Simulation summary

Calculations on an O atom (bonded to 2 In and 2 Zn; 2.75 Å from the defect) at interstitial H (charge +1; as a hydroxyl; nearest metals Zn at 2.5 Å, Zn at 2.5 Å, In at 2.6 Å, In at 2.8 Å and In at 3.1 Å) in InGaZnO<sub>4</sub> in the amorphous state with r²SCAN (remark: not checked against measurements; a learned potential made the glass; includes a lasting rearrangement of the glass; without the cell's charged background, about 0.2 eV higher per unit of positive charge; with the core hole its sign may differ) yield an initial-state O 1s binding-energy shift (relative to its element's mean in the defect-free film) of -0.42 eV and an initial-state O 1s binding-energy shift (relative to the same atom without the defect) of 0.05 eV. Calculations on the Li-Li pair (Li<sub>Ga</sub>–Li<sub>Ga</sub>) in monoclinic gallium(III) oxide (in its lowest form at each charge) with HSE (remark: not checked against measurements) yield a relaxation volume (charge 0) of 7.6 Å³, a slope of the formation energy with tensile biaxial strain in the (001) plane (charge 0) of -283 meV/% and a slope of the formation energy with tensile strain under uniaxial stress along [100] (charge 0) of -202 meV/%. With r2SCAN-D4//PBE0-D3(BJ), we obtain for the gas-phase reaction SiMe2(NMe2)2 + NH3 → SiMe2(NH2)(NMe2) + HNMe2 (remark: not checked against measurements) a reaction enthalpy at 298 K of 3.0 kJ/mol. Calculations on C/O co-substituted wurtzite-type AlN with anion fractions x_C = 2.08% and x_O = 2.08% (stress-free, Al48CN46O cell) with DFT-LDA yield a static permittivity perpendicular to c (at fixed strain) of 8.06 and a static permittivity along c (at fixed strain) of 10.16. Calculations on the reaction N-W(NtBu)2(NMe2)* + NH3 → N-W(NtBu)2(NH2)* + HNMe2 (co-reactant's ligand exchange; following N-H* + W(NtBu)2(NMe2)2 → N-W(NtBu)2(NMe2)* + HNMe2; the grafted W is bonded to one NH of the surface) on β-Si<sub>3</sub>N<sub>4</sub>(0001) bearing 6.0 NH<sub>2</sub> groups and 6.0 NH groups per nm² (1.50 nm² cell) with ωB97M-V//r2SCAN+rVV10 (remark: not checked against measurements) yield an adsorption energy before reaction (negative if bound) of -0.27 eV, a reaction energy (from the separated reactants to the separated products) of 0.34 eV, a reaction energy (from the separated reactants to the separated products, at the best site found) of 0.24 eV, a reaction energy (from the separated reactants to the adsorbed products, before desorption) of -0.11 eV and a desorption energy of the gaseous product of 0.45 eV. Calculations on SiF<sub>2</sub>(ads) → SiF(ads) + F(ads) on hexagonal MoSi<sub>2</sub>(10-11) (Si termination) with r2SCAN+rVV10//rev-vdW-DF2 (remark: not checked against measurements) yield a reaction energy (each species adsorbed separately) of 0.05 eV. Calculations on sigma-5 (210)[001] symmetric tilt grain boundary in fcc Ir with Ti impurity (most stable site, one solute atom per 0.83 nm²) with r²SCAN yield a shortest Ti-Ir distance from the solute of 2.58 Å, a Bader charge of the Ti solute of 1.62 e and a Voronoi volume of the Ti solute of 14.2 Å³. With rev-vdW-DF2, we obtain for S substituting for one Cu atom in the first layer of the Cu(110) surface (remark: this method missed its lab check on pure metals; metastable, as the impurity lies lower away from the site) a substitution energy (S taken from gaseous H2S minus H2, Cu returned to solid Cu) of -1.21 eV and a segregation energy (from the like site 3.7 Å deep, negative if this site is favored) of -1.77 eV. Calculations on an isolated pair of neutral H and Cd atoms (lowest electronic state found, relative to the separate atoms) with scalar-relativistic LDA (remark: not checked against measurements) yield an interaction energy (0.25 Å apart) of 632.7 eV, an interaction energy (0.3 Å apart) of 431.2 eV, an interaction energy (0.35 Å apart) of 300.1 eV, an interaction energy (0.4 Å apart) of 212.0 eV, an interaction energy (0.45 Å apart) of 152.0 eV and an interaction energy (0.5 Å apart) of 110.7 eV. With rev-vdW-DF2, we obtain for CHCCHCHCC/Ru(10-11) (remark: this method missed its lab check) a formation energy (against CH4(g) and H2(g)) of 4.94 eV. With optB88-vdW//r2SCAN+rVV10, we obtain for tetrakis(dimethylamido)hafnium adsorbed on a full inhibitor layer of butylamine (bound by BuNH2 + OH* → C4H10N* + H2O; 4.2 per nm²), less one molecule per cell, on a-HfO<sub>2</sub> (6.7 OH/nm²) (1.19 nm² cell) (remark: not checked against measurements; one patch of a glass that a learned potential made; the adsorbed precursor has a lower state, perhaps behind a barrier) a molecular adsorption energy (negative if bound) of -1.13 eV. With r2SCAN+rVV10, we obtain for a (101) superlattice of rutile TiO2 and SiO2 (1 and 1 cation planes in turn, stress-free, space group P21) (remark: not checked against measurements) an effective coordination number of Si of 5.9, a largest displacement of Si from its ideal site of 0.05 Å and a largest displacement of O from its ideal site of 0.16 Å. Calculations on the reaction 3/2 NiSi2(s) + NiCl2(g) → 5/2 NiSi(s) + 1/2 SiCl4(g) with optB88-vdW//rev-vdW-DF2 (remark: this method missed its lab check, putting depositions too far uphill) yield an electronic reaction energy of -3.81 eV, a reaction free energy with each gas at 1 bar (200 °C) of -3.26 eV, a reaction free energy with each gas at 1 bar (300 °C) of -3.15 eV and a reaction free energy with each gas at 1 bar (400 °C) of -3.04 eV. With transition-state theory on r2SCAN+rVV10, we obtain for the reaction Si-O + H2 → Si-H + H-O of one molecule with one Si-O bond in low-k organosilicate glass (SiCOH) with a 2:3 CH3:Si ratio (Si<sub>27</sub>C<sub>18</sub>O<sub>45</sub>H<sub>54</sub> supercell) (at one 1.64 Å bond picked for a low transition state, with the attacked Si bonded to 3 O and 1 C, and the leaving O to 2 Si at an angle of 127° to the bond) (remark: not checked against measurements; the glass is a bond-switching model; no tunnelling or back reaction) a log10 of the prefactor in s⁻¹ (including the zero-point term, 900 °C) of 10.8. With rev-vdW-DF2, we obtain for Nb substituting for one Si atom at a depth of 6.1 Å in Si-terminated CoSi<sub>2</sub>(111) a height of Nb above the clean surface's top atoms of -6.06 Å, a displacement of Nb from the lattice site of 0.03 Å, a distance from Nb to the nearest Co of 2.37 Å, a distance from Nb to the nearest Si of 2.73 Å, a Bader charge of Nb of 1.12 e and a largest displacement of a host atom of 0.18 Å. Calculations on Os substituting for Al (Os<sub>Al</sub>) in α-aluminum oxide in R-3c, no. 167 (net spin 3 μB at charge +2 and 2 μB at charge +1) with HISS + one-dimensional multiphonon theory with HSE06 coupling (remark: depends on where the coupling is taken; such values missed their lab check badly, and real capture can be far faster) yield a direct multiphonon capture cross-section at 300 K (hole capture at charge +1) of 4.1e-23 cm². Calculations on a Si dangling bond bonded to two C atoms and one N atom near the interface between nitrided SiO<sub>2</sub> and 4H-SiC(11-20) (0.6 Å into the 4H-SiC from interface 2, total charge -1, reaction: Si-H → H in one of that atom's back bonds) with r²SCAN (remark: one path at one site in one model; the bonds that change differ from those named; the same calculation in HSE06 missed its lab check) yield a reverse barrier of 0.27 eV. With scalar-relativistic Hartree-Fock, we obtain for a free pair of neutral krypton and indium atoms (lowest electronic state found, relative to the separate atoms) (remark: not checked against measurements) an interaction energy (0.3 Å apart) of 10517.7 eV, an interaction energy (0.35 Å apart) of 7159.8 eV, an interaction energy (0.4 Å apart) of 5067.0 eV, an interaction energy (0.45 Å apart) of 3567.2 eV, an interaction energy (0.5 Å apart) of 2584.8 eV and an interaction energy (0.6 Å apart) of 1473.6 eV. Calculations on the SiO<sub>2</sub> model cluster Si(OSiH<sub>3</sub>)<sub>3</sub>-OH at the second transition state of its silicon–oxygen bond scission by HF in aqueous medium (3 further explicit waters, etchant at 1 mol/L, associative path; at this point: 2 H transfers) with B3LYP-D4/C-PCM yield a Si-O distance (bond to the leaving group) of 1.776 Å and a magnitude of the imaginary frequency of 439 cm-1. With HSE06 on r2SCAN+rVV10 geometries, we obtain for Ca/Zr co-doped rocksalt GaN with 12.5% Ca and 12.5% Zr on the cation sites (stress-free, one quasi-random Ga36Ca6Zr6N48 cell) (remark: this method missed its lab check) a calculated band gap (counting any defect levels) of 2.9 eV. Calculations on wurtzite-type GaN with zinc substituted on 16.7% and titanium on 16.7% of the cation sites ((0001) film at +2% biaxial strain, one quasi-random Ga32Zn8Ti8N48 cell, single domain) with r2SCAN+rVV10 yield a clamped-ion piezoelectric constant e33 of -0.93 C/m², an internal-strain part of the piezoelectric constant e33 of 2.34 C/m² and a clamped-ion elastic constant C33 of 389 GPa. Calculations on an O atom (neighbours Ga at 1.85 Å (which has 3 O), Ga at 1.93 Å (5 O), Ga at 2.04 Å (6 O); 3.45 Å from the defect) at interstitial H (charge 0; as a hydroxyl; nearest metals Ga at 2.1 Å, Ga at 2.4 Å, In at 2.7 Å, Ga at 2.7 Å and Ga at 3.3 Å) in amorphous In-Ga oxide (In:Ga = 1:5) with HSE06 on r2SCAN geometries (remark: a learned potential made the glass; this form is never the stable one in HSE06) yield a net s spin on the atom (in its PAW sphere) of 0.006 electrons and a net p spin on the atom (in its PAW sphere) of 0.056 electrons. Calculations on the gas-phase reaction BEt → B + Et with r2SCAN-D4//PBE0-D3(BJ) (remark: not checked against measurements) yield a bond dissociation enthalpy at 298 K of 344.6 kJ/mol. With BEEF-vdW on rescaled rev-vdW-DF2 geometries, we obtain for substitutional P at the Mo site 2.4 Å below the Si-terminated Mo<sub>3</sub>Si(110) surface (remark: the same calculation in rev-vdW-DF2 missed its lab check on pure metals) a substitution energy (P taken from gaseous PH3 minus 3/2 H2, Mo returned to solid Mo) of 0.83 eV and a segregation energy (from the like site 4.1 Å deep, negative if this site is favored) of -0.03 eV. With GGA-PBEsol, we obtain for randomly placed interstitial H atoms in CoSi in P213 (3.1 per 100 lattice sites) a root-mean-square displacement of the atoms from their lattice sites of 0.03 Å, a largest principal strain against the perfect crystal at equal volume (in any cell, uncertain by up to 2 points) of 0.0 %, a mean number of Co neighbors of an interstitial of 3 and a mean number of Si neighbors of an interstitial of 1.2. Calculations on a Ga atom (bonded to 4 O; 3.64 Å from the defect) at interstitial H (charge -1; as a hydroxyl; nearest metals Ga at 2.5 Å, Zn at 2.5 Å, Ga at 2.6 Å, In at 3.0 Å and Zn at 3.4 Å) in a-InGaZnO (In:Ga:Zn = 1:3:2) with r²SCAN (remark: such values missed their lab check; a learned potential made the glass; metals trap two of the electrons, and in HSE06 such forms are almost never as stable as charge +1) yield a quadrupole coupling C_Q of ⁷¹Ga of 15.3 MHz and a field-gradient asymmetry η of 0.80. With transition-state theory on rev-vdW-DF2//r2SCAN+rVV10, we obtain for the reaction Hf(NMe2)4 → C8H23HfN4* + H* (by C-H scission; Hf(NMe2)4 = tetrakis(dimethylamido)hafnium) at a full inhibitor layer of acetylacetone (enol) (bound by Hacac → C5H7O2* + H*; 2.6 per nm²) on bare C54 TiSi<sub>2</sub>(001) surface (1.57 nm² cell, gas at 10 Pa) (remark: not checked against measurements; other bonds change too; the slab has a lower form; with estimated vibrations) a log10 of the net rate per site in s⁻¹, ignoring competing reactions (150 °C) of -21.9, a log10 of the net rate per site in s⁻¹, ignoring competing reactions (250 °C) of -19.1 and a log10 of the net rate per site in s⁻¹, ignoring competing reactions (350 °C) of -17.1. Calculations on the aqueous cleavage of the Si-O bond of Si(OH)-O at a corner of the cube Si8O12, whose other corners bear H (a cluster model of SiO2) by HF2⁻ (3 further explicit waters, etchant at 1 mol/L, associative path) with ωB97M-V/SMD//B3LYP-D4 (remark: this method missed its lab check; in ωB97M-V/SMD it lies below a neighboring minimum, so is no barrier from that side) yield a Gibbs energy of the first transition state relative to the separated reactants (Si-F forms, 25 °C) of 5.4 kJ/mol. Calculations on a 4-layer stack of WS2 in AbA BcB CaC AbA stacking (sites lettered from the bottom, anions in capitals) with DFT-LDA (remark: not checked against measurements) yield a spacing between the facing atomic planes of layers 1 and 2 (from the bottom) of 2.936 Å, a spacing between the facing atomic planes of layers 2 and 3 (from the bottom) of 2.940 Å and a spacing between the facing atomic planes of layers 3 and 4 (from the bottom) of 2.936 Å. With HSE06 (relaxed in HSE06), we obtain for F on O's site in amorphous Ga-Zn oxide (Ga:Zn = 5:1) (at an O site originally bonded to Ga at 1.79 Å, Ga at 1.88 Å, Ga at 1.91 Å, Fermi level at the conduction band minimum, against ½F2 and ½O2) (remark: a learned potential made the glass; not checked against measurements; one site in one model) a formation energy (charge +1) of 1.03 eV and a formation energy (charge -1) of -0.37 eV. Calculations on HfCl4 adsorbed on a full inhibitor layer of (dimethylamino)trimethylsilane (bound by SiMe3(NMe2) + H* → SiC3H9* + C2H7N; 2.7 per nm²) on amorphous WO<sub>3</sub> with 4.1 OH/nm² (model of the native oxide on W) (1.46 nm² cell, gas at 10 Pa) with transition-state theory on ωB97M-V//r2SCAN+rVV10 (remark: not checked against measurements; one patch of a glass that a learned potential made; with estimated vibrations) yield a log10 of the equilibrium fractional coverage by the intact molecule, ignoring reactions (250 °C) of -8.9. Calculations on the (310) face of Al (aluminum) in Fm-3m, no. 225 (15.8 Å slab, with a stepped cut in a cell of 6.31 × 7.98 Å, for the Al atom 0.54 Å below the outermost atom) with r²SCAN yield a Bader charge of -0.02 e, a shortest Al-Al distance (the lower of its 2 distinct values) of 2.723 Å and a shortest Al-Al distance (the higher of its 2 distinct values) of 2.726 Å.